First-principles data

When orthorhombic Mg4TiIn (Amm2) is calculated with vdW-DF (remark: doubtful: it includes the strain energy of another functional's geometry), the excess enthalpy over a mechanical mixture of Amm2 Ti5In and Amm2 Mg5In is 92.12 meV atom⁻¹.